| Crystal | Space group | Case | Functional | Result |
|---|---|---|---|---|
| PdSnSe₃ | P2₁/m, #11 | isolated sheet, 1 monolayer | LDA | work function Φ 5.3 eV |
| NbW₄Mo | Amm2, #38 | (010)-oriented surface, film thickness 4.7 Å | PET-MAD-S 1.6 (machine-learned potential) | surface energy γ 3.8 J m-2 |